{"formula": "Ni2ZnAl2", "sg": "P4/mbm", "case": "Li at the Zn position, 12.5% Li", "xc": "DFT-PBEsol", "density of states within about 0.4 eV of the Fermi level [states/eV per atom]": 0.281}
{"formula": "CsReCl6", "sg": "R-3", "case": "(11-20) surface, 9.3 Å film", "xc": "DFT (r2SCAN)", "mean distance to the nearest neighbour [Å]": 2.475, "distance between the film's outermost nuclei [Å]": 8.555, "shortest distance between two atoms [Å]": 2.290}
{"formula": "Rh2AgZn3", "sg": "Cmmm", "case": "neutral Ag-on-Zn antisite (14-fold site), 24-atom cell", "xc": "r2SCAN+D3(BJ)+SOC", "density of states within about 0.4 eV of the Fermi level [states/eV per atom]": 0.228}
{"formula": "Sc3RhCo2", "sg": "P4/mmm", "case": "(101) slab, 5.9 Å film", "xc": "DFT (r2SCAN)", "largest spin moment on one atom [μB]": 1.732}